When N_O in AuO (space group P21/c, monoclinic) (1 in every 16 substituted) is calculated with DFT (LDA) (remark: doubtful: the moment doesn't fit the electron count, so bands are partly filled on this k-mesh), the net μ_spin per cell is 0.891 μ_B and the largest atomic spin magnetic moment is 0.245 μ_B. When In substituting for Cd (site 3 of 3) in CdI2 (space group P-3m1) (1 in 12) is calculated with rev-vdW-DF2 (remark: doubtful: the moment doesn't fit the electron count, so bands are partly filled on this k-mesh), the net μ_spin per cell is 0.563 μ_B and the largest atomic spin magnetic moment is 0.155 μ_B. When V_Y⁰ in YAlN2 (space group P-4m2, tetragonal) (cell size N_atoms = 32) is calculated with PBEsol+SOC, the net μ_spin per cell is 2.998 μ_B, the largest atomic spin magnetic moment is 0.394 μ_B and the largest orbital moment magnitude on any atom is 0.001 μ_B. When Br_O (next to 2 Li and 1 Ta) in lithium metatantalate (LiTaO3) (space group Cmcm, orthorhombic) (1 in every 18 substituted) is calculated with DFT (LDA), the net μ_spin per cell is 1 μ_B and the largest atomic spin magnetic moment is 0.419 μ_B. When Pb_Cu in stannite CCoTS (1 in every 8 substituted) is calculated with DFT-PBEsol (remark: doubtful), the net μ_spin per cell is 0.003 μ_B and the largest atomic spin magnetic moment is 1.709 μ_B. When Sr_Cs in Cs2PdF4 (space group P4/mmm, tetragonal) (1 in every 8 substituted) is calculated with DFT (r2SCAN), the net μ_spin per cell is 0.999 μ_B and the largest atomic spin magnetic moment is 0.205 μ_B. When Ag substituting for Zn in wurtzite ZnSe (space group P63mc) (1 in 18) is calculated with rev-vdW-DF2 (remark: doubtful), the net μ_spin per cell is 0.248 μ_B and the largest atomic spin magnetic moment is 0.033 μ_B. When O substituting for F (2-fold site) in LiTl4F5 (space group I4/m) (1 in 15) is calculated with DFT-PBEsol (remark: doubtful: the moment doesn't fit the electron count, so bands are partly filled on this k-mesh), the net μ_spin per cell is 0.704 μ_B and the largest atomic spin magnetic moment is 0.220 μ_B. We ran MGGAC on Mn_Ti in TiCu5 (space group F-43m, cubic) (1 in every 4 substituted) (remark: doubtful) and found that its net μ_spin per cell is 3.977 μ_B. When W_Co⁰ in WRh2Co (space group Ama2, orthorhombic) (cell size N_atoms = 32) is calculated with hybrid DFT (HSE06) (remark: doubtful), the net μ_spin per cell is 10.78 μ_B. We ran DFT (r2SCAN) on Zr_Fe⁰ in Fe2ZrO5 (space group Cmcm, orthorhombic) (cell size N_atoms = 48) (remark: doubtful: the moment doesn't fit the electron count, so bands are partly filled on this k-mesh) and found that its net μ_spin per cell is 4.316 μ_B and its largest atomic spin magnetic moment is 3.955 μ_B. When Bi substituting for Se (site 2 of 3) in Pb2Sn2SSe3 (space group P4mm) (1 in 12) is calculated with hybrid DFT (HSE06) (remark: doubtful), the net μ_spin per cell is 0.000 μ_B and the largest atomic spin magnetic moment is 0.000 μ_B. We ran DFT (r2SCAN) on Ge substituting for Ni in Ba3NiO4 (space group R-3c) (1 in 4) and found that its net μ_spin per cell is 6 μ_B and its largest atomic spin magnetic moment is 1.397 μ_B. When V_Cd⁰ (site 6 of 6) in Cd6S2SeTe3 (space group P3m1, trigonal) (cell size N_atoms = 36) is calculated with DFT (r2SCAN) (remark: doubtful: the moment doesn't fit the electron count, so bands are partly filled on this k-mesh), the net μ_spin per cell is 0.666 μ_B and the largest atomic spin magnetic moment is 0.050 μ_B. We ran DFT-PBEsol on Ca_Na (site 1 of 2) in Na2SrSnCl6 (space group R3, rhombohedral) (1 in every 8 substituted) and found that its net μ_spin per cell is 1 μ_B and its largest atomic spin magnetic moment is 0.111 μ_B. We ran DFT (r2SCAN) on Pb_Ni in wolframite-type nickel(II) molybdate (1 in every 4 substituted) (remark: not the ground state) and found that its net μ_spin per cell is 6 μ_B and its largest atomic spin magnetic moment is 1.682 μ_B.